Computed values

Compound & Method & Smallest Ba-Cl interatomic distance, central atom to ligand [angstrom] & r_max(Ba–Cl), central atom to ligand [angstrom] & IAO charge on the central Ba [e] & Q_Bader of the central Ba [e] & Central atom–central atom distance [angstrom] \\
\hline
gaseous [BaCl2]2 & PBE0-D3(BJ) & 2.749 & 3.076 & 1.82 & 1.61 & 3.913 \\